1. β-TeI, nanosheet, 1 layer: r²SCAN+D3(BJ) E_vac − E_VBM 6.1 eV
2. PtSSe (Cm, monoclinic), nanosheet, 2 layers: HISS+SOC (remark: doubtful: this k-mesh is coarse for a metal) E_vac − E_VBM 5.8 eV
3. Hf5S5Se3Te2 (Cm), sheet, 2 layers: optPBE-vdW (remark: doubtful) E_vac − E_VBM 5.2 eV
4. SnGe3Se3Te (11-20) (R3m, rhombohedral), 10.1 Å film: DFT (LDA) E_vac − E_VBM 5.0 eV
5. Ga2InTe3, neutral vacancy on the tellurium sublattice (site 2 of 6) in a sheet, 36-atom cell: HSE03 (remark: doubtful) E_vac − E_VBM 5.4 eV
6. TlMoOI4 (C2, monoclinic), nanosheet, 1 layer: rVV10 (remark: not the ground state) E_vac − E_VBM 5.7 eV
7. scheelite-type HfGeO4 (101), 8.8 Å film: r²SCAN+rVV10 E_vac − E_VBM 6.5 eV
8. Na3ScF6 (P21/c), (001) surface, 12.2 Å film: DFT (LDA) E_vac − E_VBM 7.5 eV